## pair of neutral Cu and W atoms in vacuum, lowest electronic state found, relative to the separate atoms
scalar-relativistic Hartree-Fock results
remark: not checked against measurements; lacks spin-orbit coupling, which matters here
interatomic potential at 1.6 Å: 11.87 eV
interatomic potential at 1.8 Å: 5.567 eV
interatomic potential at 2 Å: 2.476 eV
interatomic potential at 2.2 Å: 0.982 eV